half-Heusler ErPtBi, +2% (001) biaxial strain by hybrid DFT (HSE06) -> calculated energy gap 0.0 eV
NiCuTe (F-43m, cubic), -3% (001) biaxial strain by DFT (LDA) -> lowest zone-center optical phonon frequency (negative if imaginary) 108.8 cm^-1
Mg₂ZrN₂ (P-3m1, trigonal) by DFT (PBEsol) -> elastic stiffness constant C33 208.5 GPa, elastic stiffness constant C44 19.98 GPa, unscreened plasma energy averaged over polarisation directions 3.976 eV, in-plane Drude plasma frequency 4.628 eV, Drude plasma energy ħω_p along the c axis 2.140 eV, orientationally averaged ρλ figure of merit 19.37 10⁻¹⁶ Ω m²
IrCu₂Al (F-43m, cubic) by hybrid DFT (HSE06) -> enthalpy of formation -0.4 eV atom⁻¹
CsRbNa₂S₂ (P4mm, tetragonal) by PET-MAD-S 1.6 (machine-learned potential) -> elastic stiffness constant C44 10.63 GPa, Poisson's ratio νH in the Hill approximation 0.276, polycrystalline longitudinal sound velocity 3.547 km s⁻¹, polycrystalline transverse sound velocity 1.974 km s⁻¹, ΘD (elastic) 213.4 K
SrCaAuP (F-43m, cubic) by DFT (r2SCAN) (remark: without LO-TO splitting) -> highest phonon wavenumber at q = 0 (without LO–TO splitting) 162 cm^-1
SnSi2Ge (Imm2) by DFT (PBEsol) -> DOS within ~0.4 eV of EF 0.118 states/eV per atom, maximum zone-centre phonon frequency ω_max of the modelled cell 434.8 cm^-1, E_mix (ref. SnSi₃ and SnGe₃, both Imm2) 10.01 meV per atom
Ti₆Al₂InN₃ (C2/m, monoclinic) by DFT (PBEsol) -> calculated energy gap 0.0 eV
ScHf3Zr2 (P-62m) by PBEsol+SOC (remark: doubtful: it includes the strain energy of another functional's geometry) -> enthalpy of formation 0.0 eV atom⁻¹
Sc₄Sb₃Se (Pm-3m, cubic) by DFT (PBEsol) -> atomic volume 23 Å³/atom
BaSrNi₂O₆ (Fm-3m, cubic) by DFT (r2SCAN) -> atomic volume 11 Å³/atom
HfTiN₂S (I4mm, tetragonal), -0.5% (001) biaxial strain by AM05 -> atomic volume 18 Å³/atom